First-principles data

Ba2AgCuS4 (space group P4/mmm) was studied in r2SCAN meta-GGA, where its min. optical phonon freq. at Γ (imag. as negative) equals 57.21 1/cm. monoclinic Be3ZnSeTe3 (space group No. 6) ((100) plane strained biaxially by +2%) was studied in HISS+SOC, where its min. optical phonon freq. at Γ (imag. as negative) equals 61.64 1/cm. Within DFT (PBEsol), trigonal MgZn5S4Se2 (space group No. 156) ((0001) plane strained biaxially by -1%) is found to have a min. optical phonon freq. at Γ (imag. as negative) of 33.35 1/cm, a mean clamped-ion dielectric constant of 6.099, a direction-averaged n(0) of 2.470 and a signed birefringence (nε − nω) of 0.007. m-lanthanum niobate ((001) plane strained biaxially by +2.4%) was studied in r2SCAN meta-GGA, where its min. optical phonon freq. at Γ (imag. as negative) equals 83.99 1/cm, its mean clamped-ion dielectric constant equals 4.294 and its direction-averaged n(0) equals 2.072. Experiment gives unstrained LaNbO4 (C2/c) a refractive index of 2.087 (at 589 nm, least principal value).